Computed values

formula; space group; case; functional; remark; result
GeNb2Te4; P21/c; orbitals: Ge Nb Te; r2SCAN+rVV10; -; "relative Te-p weight at the valence band edge of the isolated layer 21 %; Ge s-orbital character of the CBM in the freestanding monolayer 4 %; Ge p contribution to the monolayer conduction band minimum 5 %; Nb s-orbital character of the CBM in the freestanding monolayer 1 %; proportion of niobium d states at the conduction-band edge of an isolated monolayer 45 %; Te s-orbital character of the CBM in the freestanding monolayer 0.0 %"
Cs2Pt; P4/nmm; -; r2SCAN+rVV10; -; net magnetic moment μ 0.0 μB per atom
RaPbF6; R-3; -; r²SCAN; -; enthalpy of formation -2.9 eV atom⁻¹
LiCa2PdH6; Fm-3m; -; r²SCAN; -; "density 3.31 g/cc; energy relative to the most stable decomposition products 100 meV/atom; cohesive energy of the solid 2.87 eV atom⁻¹; electronic DOS g(E_F) 0.16 per eV per atom"
Mg9NiCu8Sn9; P31m; -; GGA-PBEsol; -; enthalpy of formation -0.2 eV atom⁻¹
MgSnP2; I-42d; -; r²SCAN; without LO-TO splitting; ω_max(Γ) 365 cm⁻¹
LiInSe2; R-3m; -; r2SCAN+rVV10; -; V/N 21 Å³/atom
SiAsCl; Pnnm; -; r2SCAN+D4; -; "density 3.14 g/cc; energy relative to the most stable decomposition products 42 meV/atom"